1. Me2AlCl on H-terminated Si(110) (one H per top-layer Si atom), molecularly adsorbed at 0.80 per nm²: RPA@PBEsol//r2SCAN+rVV10 (remark: not checked against measurements; counts from the monomer, though the vapour can be largely dimers) E_ads (negative for stable adsorption) -0.35 eV
2. AlH(CH3)F adsorbed on an aluminum-terminated γ-TiAl(110) slab: optB88-vdW//rev-vdW-DF2 (remark: the same calculation in rev-vdW-DF2 missed its lab check) adsorption energy (negative values indicate binding) -1.81 eV, formation energy ΔE_f with respect to solid aluminum and gaseous CH4, HF and H2 -2.32 eV
3. Cl2 adsorbed on α-cristobalite SiO2(101) with 4.9 × 10¹⁴ single silanols per cm², molecularly adsorbed at 0.61 per nm²: ωB97M-V//r2SCAN+rVV10 (remark: the same calculation in r2SCAN+rVV10 missed its lab check) E_ads (negative for stable adsorption) -0.29 eV
4. BH2OH adsorbed on W(110): rev-vdW-DF2 (remark: this method missed its lab check) adsorption energy (negative values indicate binding) -2.35 eV, ΔE_form with BH3, H2O and H2 gases as the energy reference -3.78 eV
5. AlMe2Cl adsorbed on fluorinated hexagonal La2O3(0001), with 15.0 F per nm², molecularly adsorbed at 0.83 per nm²: rev-vdW-DF2//r2SCAN+rVV10 (remark: not checked against measurements; one of several forms of this termination; counts from the monomer, though the vapour can be largely dimers; the surface is metastable, as it has a lower form) E_ads (negative for stable adsorption) -1.46 eV
6. H2O on amorphous Si3N4 bearing F and NH at 4.3 and 4.3 per nm², respectively, molecularly adsorbed at 0.86 per nm²: RPBE-D3//r2SCAN+rVV10 (remark: not checked against measurements; one small patch, and a learned potential made the glass; the surface is metastable, as it has a lower form; at best metastable, as a reacted form is lower in r2SCAN+rVV10) E_ads (negative for stable adsorption) -0.55 eV
7. H2S on an otherwise clean Ru(0001) surface, molecularly adsorbed at 0.99 per nm²: r2SCAN+rVV10 (remark: this method missed its lab check; at best metastable, as a reacted form is lower in r2SCAN+rVV10) E_ads (negative for stable adsorption) -1.33 eV
8. SiBr3I adsorbed on Si-terminated C49-TiSi2(021) (axes a < c < b): RPBE//rev-vdW-DF2 (remark: the same calculation in rev-vdW-DF2 missed its lab check) adsorption energy (negative values indicate binding) 0.36 eV, formation energy relative to HBr(g), SiH4(g), HI(g) and H2(g) -2.19 eV
9. PH3* on Si-terminated IrSi(011) (setting with b < a < c): r2SCAN+rVV10//rev-vdW-DF2 (remark: the same calculation in rev-vdW-DF2 missed its lab check) adsorption energy (negative values indicate binding) -1.47 eV
10. Si2H6 on Si-terminated tetragonal MoSi2(112) in the presence of preadsorbed molybdenum (19.4 × 10¹⁴ atoms/cm²), slab area 1.24 × 10⁻¹⁴ cm² per cell: optB88-vdW//rev-vdW-DF2 (remark: the same calculation in rev-vdW-DF2 missed its lab check on clean surfaces; the surface itself rearranges; the layer rearranges into a lower form than its reference; an adsorbed state may be short-lived; it may split as it lands) adsorption energy (negative values indicate binding) -3.19 eV
11. AlH2(Me-amd) adsorbed on Al-terminated RuAl(100), Me-amd: N,N'-dimethylacetamidinate: optB88-vdW//rev-vdW-DF2 (remark: the same calculation in rev-vdW-DF2 missed its lab check) adsorption energy (negative values indicate binding) -2.49 eV, formation energy ΔE_f with respect to solid aluminum and gaseous CH4, NH3 and H2 1.35 eV
12. SbH3 bound to hydroxylated α-Al2O3(0001), areal density of bridging OH 15.3/nm², molecularly adsorbed at 0.73 per nm²: r2SCAN+rVV10 (remark: not checked against measurements) E_ads (negative for stable adsorption) -0.41 eV